Computed values

[GAM] Sc₂VFeO₆ in P2₁/c (remark: doubtful: it includes the strain energy of another functional's geometry): mixing enthalpy with respect to Pnma ScVO₃ and Pnma ScFeO₃ = -0.666 meV/atom
[HSE06 hybrid DFT] Sc₄V₃FeO₁₂ in P1̄ (remark: doubtful: it includes the strain energy of another functional's geometry): mixing enthalpy with respect to Pnma ScVO₃ and Pnma ScFeO₃ = 2.082 meV/atom